Calculated properties

Co₄Cu₃Fe [Pmmm], +3% biaxial strain in the (100) plane by DFT-PBEsol -> longest Fe–neighbour distance in the first coordination sphere 2.560 Å, (100) out-of-plane strain -4.331 %
C₁₄H₁₀Br₄FeS₉ [P1̄], at 2 GPa by rVV10 -> longest Fe–neighbour distance in the first coordination sphere 2.353 Å, relative volume change -9.244 %
FeNi₅ [Cmmm], +4.5% uniaxial strain along [001] by DFT-PBEsol -> longest Fe–neighbour distance in the first coordination sphere 2.502 Å, average lateral strain -1.458 %
Fe₃Ni [Immm], at 2 GPa by DFT-PBEsol -> longest Fe–neighbour distance in the first coordination sphere 2.876 Å, relative volume change -0.991 %
FePd8Cu2 [C2/m], +2% biaxial strain in the (001) plane by DFT-PBEsol -> longest Fe–neighbour distance in the first coordination sphere 2.769 Å, (001) out-of-plane strain -1.889 %
monoclinic ferrocene (C₁₀H₁₀Fe), at 3 GPa by HSE06+D3 -> longest Fe–neighbour distance in the first coordination sphere 2.039 Å, relative volume change -15.60 %
Fe₂InY₂ [Cmmm] by DFT (r2SCAN) -> longest Fe–neighbour distance in the first coordination sphere 2.098 Å
MnFe3Co2Ni2 [Amm2] by DFT-PBEsol (remark: doubtful) -> longest Fe–neighbour distance in the first coordination sphere 2.496 Å
marcasite FeS2 [Pnnm], +1.2% uniaxial strain along [010] by DFT (r2SCAN) -> longest Fe–neighbour distance in the first coordination sphere 2.249 Å, average lateral strain -0.098 %
CoFe₃Ni₇Pt [Pmmm], -0.5% biaxial strain in the (001) plane by DFT-PBEsol -> longest Fe–neighbour distance in the first coordination sphere 2.570 Å, (001) out-of-plane strain 0.579 %
Co₂Fe₆NiPt₃ [Amm2] by DFT-PBEsol -> longest Fe–neighbour distance in the first coordination sphere 2.850 Å
FePd4Ni4 [C2/m], +1% biaxial strain in the (100) plane by DFT-PBEsol -> longest Fe–neighbour distance in the first coordination sphere 2.697 Å, (100) out-of-plane strain -0.756 %